Simulation summary

[DFT (r2SCAN)] titanium molybdenum cobalt silicide Ti3MoCo2Si3 (Amm2), (010) facet, 10.7 Å thick layer: work function = 4.1 eV